Calculated properties

- Cl_O in low-density a-InGaZnO4 (5.53 g/cm³), site: O, original bonds: O–Ga 1.81 Å, O–Ga 1.90 Å, O–In 2.14 Å: HSE06 (remark: a learned potential made the glass; not checked against measurements; one site in one model) Fermi level, counted upwards from the conduction band minimum, at which the ion takes two electrons and parts into a neutral O vacancy and a distant ion (charge +1) 0.21 eV